Simulation summary

compound  symmetry  method  remark  compression modulus [GPa]  experimental value
Bi5SbTe8S  Cm, #8  MACE-MPA-0+D3(BJ) (machine-learned potential)  -  38  -
ScBiO4  Cmmm, #65  MACE-MPA-0 (machine-learned potential)  -  141  -
3R-WSe2  R3m  rev-vdW-DF2  -  50  WSe2 (P63/mmc): bulk modulus 72 GPa
Cu4Hg2Si2S4Te3Se  P1  PET-OMat-S (machine-learned potential)  -  57  -
Cu3NiSe4  P-43m, #215  r²SCAN  -  27  -
ZnCd5Se3Te3  Pm, #6  PET-MAD-S 1.6 (machine-learned potential)  -  43  -
Zr3Mn2Au  P4/mmm  SevenNet-l3i5 (machine-learned potential)  -  130  -
B3NPAs  Cm, #8  GGA-PBEsol  -  175  -
YTiSi2O7  C2, #5  MACE-MPA-0 (machine-learned potential)  -  125  -
Sc10FeRu  P-1  PET-OMat-S (machine-learned potential)  -  59  -
HfNb3CN2  Imm2, #44  GGA-PBEsol  -  268  -
WRu5Si4  P4/mmm, #123  HSE  -  306  -
ordered V2Ge0.5Si0.5N  P-6m2, #187  PET-OMat-S (machine-learned potential)  -  189  -
TiNi3Al4  I4/mmm, #139  SevenNet-0 (machine-learned potential)  -  153  -
CdMg2Zn2O5  C2  MACE-MPA-0 (machine-learned potential)  -  107  -
Rb2CdSn  Cmcm, #63  PET-OMAD-S (machine-learned potential)  -  13  -
MgCdSSe  Pmc21  GGA-PBEsol  -  55  -
Ti4Au4AlTl3  P-43m, #215  r²SCAN  -  116  -
In2AlGaSe3Te  Pm  MACE-MPA-0+D3(BJ) (machine-learned potential)  -  21  -
VWPd4  P4/mmm, #123  PET-OMAD-S (machine-learned potential)  -  210  -
Zr6CO2  P-31m, #162  GGA-PBEsol  -  171  -
MoRh3Al2  P4/mmm, #123  GGA-PBEsol  -  240  -
Pd5Zn6  C2/m  GGA-PBEsol  doubtful: it relaxed to a cell whose proportions differ from the given one's by over 8%  140  -
Ti2Nb4Ni9  Cm, #8  PET-OMat-S (machine-learned potential)  -  177  -